Computed values

When the (110) surface of Sn2Zr3Se8 (space group C2/m) (13.3 Å film) is calculated with HISS, the electron affinity χ is 4.31 eV. When a freestanding sheet of Bi2Sb4SeTe8 (space group Cm, no. 8) (2 layers) is calculated with r2SCAN+D3(BJ) (remark: doubtful), the electron affinity χ is 4.25 eV. We ran TASK on a (010) slab of AlInBP3 (space group Imm2, no. 44) (7.4 Å film) and found that its electron affinity χ is 4.63 eV. We ran r2SCAN+rVV10 on a (11-20) slab of OsCoF6 (space group R-3, no. 148) (13.0 Å film) and found that its electron affinity χ is 6.08 eV. We ran LDA on the (100) surface of CdSnWO6 (space group P42nm) (9.7 Å film) and found that its electron affinity χ is 5.57 eV. We ran HSEsol on a (100) slab of In4S3Se3 (space group C2, no. 5) (19.6 Å film) and found that its electron affinity χ is 5.41 eV. We ran mTASK on a (100) slab of BeAs2 (space group P2_1/c, no. 14) (8.4 Å film) and found that its electron affinity χ is 3.14 eV. We ran HSE06 on a (010) slab of Al2Ga3As4Sb (space group Cm, no. 8) (6.1 Å film) and found that its electron affinity χ is 4.70 eV. We ran vdW-DF on a freestanding sheet of TaScS4 (space group P2/m, no. 10) (3 layers) and found that its electron affinity χ is 6.00 eV. When a (010) slab of HgBa2O2Br2 (space group C2/m, no. 12) (8.5 Å film) is calculated with mBEEF, the electron affinity χ is 1.97 eV. We ran PBEsol on a (010) slab of MoNaO3F (space group P2_1/m, no. 11) (3.7 Å film) and found that its electron affinity χ is 4.24 eV. When the (10-10) surface of Pb3CdS2Se2 (space group R-3m) (3.6 Å film) is calculated with LDA, the electron affinity χ is 4.64 eV. When a (110) slab of CrNaK2H6 (space group Fm-3m, no. 225) (5.7 Å film) is calculated with GAM, the electron affinity χ is 2.00 eV. When the (100) surface of SrIn2I4 (space group C2/m) (6.1 Å film) is calculated with r2SCAN, the electron affinity χ is 3.08 eV. When the (010) surface of Ge3Se2Te (space group P21/m) (8.1 Å film) is calculated with PBEsol, the electron affinity χ is 4.19 eV. When a (010) slab of ZrBa2Li2S5 (space group C2/m, no. 12) (6.0 Å film) is calculated with HSE06, the electron affinity χ is 3.62 eV. When a (11-20) slab of BiBaLi (space group P6_3/mmc, no. 194) (12.4 Å film) is calculated with sX-LDA, the electron affinity χ is 3.13 eV. When a (11-20) slab of Zn3HgSe4 (space group P3m1, no. 156) (10.1 Å film) is calculated with LDA, the electron affinity χ is 4.59 eV. When a (100) slab of calcium hexafluorotitanate (CaTiF6) (space group C2/m, no. 12) (12.3 Å film) is calculated with r2SCAN, the electron affinity χ is 4.57 eV. We ran LDA on a (110) slab of Sn2Pb2SSe3 (space group P4mm, no. 99) (14.9 Å film) and found that its electron affinity χ is 4.02 eV. We ran r2SCAN on a (010) slab of GaIn2BiS6 (space group P2_1/m, no. 11) (7.6 Å film) and found that its electron affinity χ is 4.20 eV. We ran HSE06 on the (100) surface of Ag2Al2SSe3 (space group C2) (5.4 Å film) and found that its electron affinity χ is 4.31 eV. When the (010) surface of Sr3As2 (space group Immm) (11.9 Å film) is calculated with LDA, the electron affinity χ is 2.09 eV. When the point defect Va_{O}^{0} (2-fold site) in a sheet of hafnium molybdate (HfMo2O8) (33-atom cell) is calculated with r2SCAN, the electron affinity χ is 5.26 eV. When a (11-20) slab of CdPb4STe4 (space group R-3m, no. 166) (4.4 Å film) is calculated with PBEsol, the electron affinity χ is 3.65 eV. When a (001) slab of calcium peroxide (CaO2) (space group Immm, no. 71) (6.8 Å film) is calculated with HSE06, the electron affinity χ is 0.83 eV. When a (010) slab of ScYO4 (space group Cm, no. 8) (3.5 Å film) is calculated with vdW-DF3-opt1, the electron affinity χ is 2.40 eV. We ran LDA on the (010) surface of TlHfS2F (space group P21/m) (12.7 Å film) and found that its electron affinity χ is 4.44 eV. We ran PBEsol on the (110) surface of Ga2AsBi (space group I-42d) (10.6 Å film) and found that its electron affinity χ is 4.04 eV. When a freestanding sheet of SnGeIn4Te8 (space group C2/m, no. 12) (2 layers) is calculated with r2SCAN, the electron affinity χ is 4.96 eV. When the (100) surface of In3Ga2P5 (space group I-4m2) (4.0 Å film) is calculated with LDA, the electron affinity χ is 4.17 eV. We ran HISS on a (110) slab of BaKSb (space group F-43m, no. 216) (17.3 Å film) and found that its electron affinity χ is 1.98 eV.